Calculated properties

WO(C2H4)Cl3 adsorbate on W(110)
functional: rev-vdW-DF2
remark: some starts fell apart, so it may be short-lived
C-H bond length of the adsorbed species: 1.15 Å